DFT results

Crystal & Symmetry & System & Functional & Ionization potential [eV] \\
\hline
In5P4As & No. 82 & (100)-oriented surface, 14.0 Å film & HLE16 & 5.4 \\
Rb2PdSSe & No. 36 & (100)-oriented surface, 3.7 Å film & r²SCAN+D3(BJ)-ATM & 3.0 \\